First-principles data

compound	case	theory	remark	result
aqueous oxidation of the Ge-Ge bond of GeH3-GeH3 (a cluster model of germanium) by H2O2 with HF	one-step oxidation mechanism, with 3 additional explicit waters, etchant as a preformed complex at 1 M	r2SCAN-D4/SMD//B3LYP-D4	this method missed its lab check	Gibbs energy of the reactant complex relative to the separated reactants (25 °C) 26.0 kJ/mol; Gibbs energy of the transition state relative to the separated reactants (2 Ge-O bonds form, Ge-Ge breaks, O-O breaks and H transfer, 25 °C) 105.8 kJ/mol; Gibbs energy of the product complex relative to the separated reactants (25 °C) -335.4 kJ/mol
reactant complex of the gas-phase ligand exchange Mo((CH3)3CN)2Cl2 + SiH3N(CH3)2 → Mo((CH3)3CN)2(N(CH3)2)Cl + SiH3Cl	multiplicity: singlet	PW6B95-D3(BJ)//ωB97X-D3(BJ)	not checked against measurements	enthalpy at 298 K relative to the separated reactants -50.1 kJ/mol